Computed values

- PbGeCSi (space group R3m, No. 160), under 16 GPa: GGA-PBEsol cell volume per atom 15.6 Å^3/atom
- Ta3AlC2 (space group P6_3/mmc, No. 194), biaxially strained by -1.5% in the (10-10) plane: GGA-PBEsol DOS within ~0.4 eV of EF 0.197 states/eV per atom, ΔE vs. the undeformed cell 9.541 meV atom⁻¹, half-trace of the in-plane stress tensor (compression negative) -7.770 GPa
- NaLiClBr (space group R3m, No. 160), under 1 GPa: GGA-PBE unit cell dimension a 3.900 Å, lattice parameter c 19.33 Å, calculated density 2.842 g/cm³, mean nearest-neighbour distance 2.708 Å, smallest first-neighbour distance of sodium 2.786 Å, distance from Na to its farthest first-shell neighbor 2.919 Å
- BaVO2S (space group Pmm2, No. 25), AFM, alternating (010) planes: r2SCAN+rVV10 net spin moment 0.00 μB/atom